Calculated properties

Within r2SCAN molecular dynamics, the recoil ejection of HfCl from the surface of monoclinic-phase HfO2 (-111), bare prior to replacing O with 2 Cl (0.8 per square nanometre) (E_kick = 19.76 eV away from the surface along its normal, on HfCl as a whole incl. bridging ligands, single run, 6 Hf-O and 1 Cl-Hf anchoring bonds, Hf 2.45 Å below the topmost atom, 1.31 nm² cell, 0 K, fragment tracked as kicked atoms with attached ligands, dissociated ones removed) is found to have a force pulling the departing fragment back (at 115.48 fs) of 3.24 eV/Å, a force pulling the departing fragment back (at 136.21 fs) of 1.54 eV/Å, a force pulling the departing fragment back (at 161.86 fs) of 3.33 eV/Å, a force pulling the departing fragment back (at 194.52 fs) of 1.25 eV/Å, a force pulling the departing fragment back (at 226.91 fs) of -0.60 eV/Å and a force pulling the departing fragment back (at 256.91 fs) of -0.80 eV/Å.